r²SCAN gives monoclinic Mg2HfO4 (C2/m, #12) a gap slope with pressure of 22.0 meV/GPa, a computed gap slope with log volume of -3.10 eV, a computed least direct gap slope with log volume of -3.10 eV and a hydrostatic bulk modulus of 141 GPa. HSE06 gives Tl3PaV2Te6 (C2/m) a computed band gap of 0.94 eV. r²SCAN predicts that orthorhombic BaSrAuGeSi2 (Fmmm, #69) has an electrons per atom (filled shells, Ge 4p) of 3.5, a band centre from the Fermi level (filled shells, Ge 4p) of -2.81 eV, an electrons per atom (filled shells, Si 3p) of 3.4 and a band centre from the Fermi level (filled shells, Si 3p) of -3.12 eV. r²SCAN gives orthorhombic MnRhP (Pnma, #62) a plasma frequency of 2.92 eV, a rms Fermi velocity of 3.49 ×10⁵ m/s, a resistivity times mean free path of 23.2 ×10⁻¹⁶ Ω m², a lowest plasma frequency of 2.67 eV, a highest plasma frequency of 3.29 eV and a resistivity times mean free path along best axis of 17.8 ×10⁻¹⁶ Ω m².